Calculated properties

SOGGA gives Al5Cu3 [#35] (remark: doubtful) a DOS near EF (about ±0.2 eV) of 0.313 states/eV per atom. DFT (r2SCAN) predicts that NbInO3 [#99] (remark: doubtful: it relaxed to a cell whose proportions differ from the given one's by over 8%) has a computed direct band gap of 1.903 eV. DFT (LDA) gives Ba4SeSH4 [#65] a mean atomic volume of 22.0 Å³ per atom. r²SCAN+rVV10 gives ordered As2Se0.5S0.5 [#2] a mean atomic volume of 25.8 Å³ per atom. HISS+SOC gives BaHfV2O8 [P-3m1] a mean atomic volume of 16.4 Å³ per atom. hybrid DFT (HSE06) gives FeCo2AlC [P4/mmm] (-2% biaxial strain in the (100) plane) (remark: doubtful) a mean atomic volume of 10.5 Å³ per atom. vdW-DF-C09 gives PbSnS2 [Amm2] a formation enthalpy of -0.71 eV per atom. DFT-PBEsol gives BaCaIr2Ge6 [Amm2] (remark: without LO-TO splitting) a highest optical phonon frequency at Γ of 254 cm^-1.